[DFT-HSE06] lithium thallium bromide Li3Tl2Br5 [C2/m], (010) surface, film thickness 8.3 Å: mean nearest-neighbour (NN) spacing = 2.620 Å, distance between the top and bottom atomic planes of the slab = 7.234 Å, smallest interatomic separation = 2.410 Å
[DFT-r2SCAN] ZrTiMo2C4 [C2/m], (010) surface, 6.2 Å film: mean nearest-neighbour (NN) spacing = 2.038 Å, distance between the top and bottom atomic planes of the slab = 4.726 Å, smallest interatomic separation = 1.949 Å